Simulation summary

| Crystal | Case | Theory | Remark | Equilibrium charge state with EF = E_VBM of GaN [e] | Stable charge state at the CBM of GaN [e] |
|---|---|---|---|---|---|
| an O vacancy with added 2 H near the interface of Al2O3 on GaN(0001) | 4.8 Å into the amorphous Al2O3 from interface 1, the Ga face, (0001), of GaN against Al2O3 | HSE06 | one site in one model; shallow levels aren't counted; the passivant doesn't stay bonded at the defect; a nearby site is lower; a lower state of another sort isn't counted | 4 | 0.00 |
| V_N defect in the interface region of Al2SiO5 on GaN(0001) | interface 1: Ga-polar GaN(0001) against Al2SiO5, site 4.1 Å into GaN with 4 Ga neighbours | HSE06 | one site in one model; shallow levels aren't counted | 3 | -1 |
| N_O substitutional defect near the SiO2/GaN interface, polar-face model | amorphous SiO2 on GaN(000-1) (N face), interface no. 2, 2.6 Å from the interface into the SiO2, site with 2 Si nearest neighbours | TASK | one site in one model; shallow levels aren't counted; includes a wider rearrangement of the stack; a more oxidized form may be more stable | 3 | -1 |
| S replacing a dangling-bond N atom whose three back-bonds go to Ga, near the Si3N4/GaN interface on the polar faces of GaN | in the GaN, 1.0 Å away from interface 2 with Si3N4, nitrogen face (000-1) | r2SCAN | one site in one model; shallow levels aren't counted; the carrier is trapped on other atoms nearby | 2 | 0.00 |
| H interstitial near the interface of pseudomorphic Al0.5Ga0.5N with GaN(0001) | 2.4 Å into the Al0.5Ga0.5N from interface 1, the Ga face, (0001), of GaN against Al0.5Ga0.5N, bonded to 1 N at charge +1, bonded to 1 Al + 2 Ga at charge -1 | TASK | one site in one model; shallow levels aren't counted | 1 | -1 |